* trigonal LaScPt₂Ge₂ [P-3m1]: r2SCAN meta-GGA B0 122 GPa
* monoclinic Sr₄Sb₂O [P2₁/m]: r2SCAN+rVV10 B0 30 GPa
* Ba2PdAu6Si [R-3m]: r2SCAN meta-GGA B0 79 GPa
* AgVS2 [P63/mmc]: r2SCAN meta-GGA B0 74 GPa
* monoclinic uranyl selenate [P2₁/c]: r2SCAN meta-GGA B0 21 GPa
* monoclinic Zr₂FeSi₂ [C2/m]: r2SCAN meta-GGA B0 146 GPa
* monoclinic Ni₄GeSi₃ [P2₁/m]: r2SCAN meta-GGA B0 172 GPa
* orthorhombic Pt₂Si₃ [Pnma]: r2SCAN meta-GGA B0 165 GPa
* β-barium metaphosphate: r2SCAN meta-GGA B0 49 GPa
* monoclinic Zr₂MnSi₂ [C2/m]: r2SCAN meta-GGA B0 135 GPa
* hexagonal LuCuSn [P6₃mc]: r2SCAN meta-GGA B0 89 GPa
* Hf3Ni2Au3 [P-62m]: r2SCAN meta-GGA B0 165 GPa
* orthorhombic Ca₆PS₄ [Cmcm]: r2SCAN meta-GGA B0 53 GPa
* hexagonal UReB₃ [P6₃/mmc]: r2SCAN meta-GGA B0 250 GPa
* trigonal Ta₁₀Ga₆N [P-31m]: r2SCAN meta-GGA B0 209 GPa
* cubic TiFeNiGa [F-43m]: r2SCAN meta-GGA B0 168 GPa
* CaCu4Ge2 [R-3m]: r2SCAN meta-GGA B0 89 GPa
* tetragonal Ca₂TiIr₃Ge₄ [P-4m2]: r2SCAN meta-GGA B0 127 GPa
* tetragonal BiMgPtO₆ [P4₂nm]: r2SCAN meta-GGA B0 167 GPa
* orthorhombic Ba₅Al₂As₆ [Pbam]: r2SCAN+rVV10 B0 42 GPa
* La2CuSi3 [Fmmm]: r2SCAN meta-GGA B0 94 GPa
* Cu2MnGaS4 [I-42m]: r2SCAN meta-GGA B0 78 GPa
* monoclinic Ta₅Cr [C2/m]: r2SCAN meta-GGA B0 202 GPa
* MoPd5Au2 [I4/mmm]: r2SCAN meta-GGA B0 186 GPa
* hexagonal CaRu₂Zn₃ [P6/mmm]: r2SCAN meta-GGA B0 120 GPa
* hexagonal La₃ZnGa₃Ge₂ [P-62m]: r2SCAN meta-GGA B0 69 GPa
* BaLaS2 [R-3m]: r2SCAN+rVV10 B0 65 GPa
* zircon-type terbium arsenate: r2SCAN meta-GGA B0 144 GPa
* Fe3OF5 [C2/m]: r2SCAN+U B0 121 GPa
* monoclinic Sn₃Te₂S₂ [C2/m]: r2SCAN+rVV10 B0 36 GPa
* monoclinic Sr₃CaNb₂O₉ [P2₁/c]: r2SCAN meta-GGA B0 131 GPa
* YNi2Ge2 [I4/mmm]: r2SCAN meta-GGA B0 130 GPa